DFT results

rearranged m-HfO$_2$(001) slab with HCl adsorbed on the bare surface at an areal density of 8.5 nm⁻², surface unit cell of 1.05 nm²
functional: r²SCAN+rVV10
remark: a rebuilt layer, which a real surface needn't reach; from a provisional projection
mean Cl-Hf ICOHP (added Cl bonded to 1 Hf): -4.03 eV
mean Cl-Hf bond order ICOBI (added Cl bonded to 1 Hf): 0.64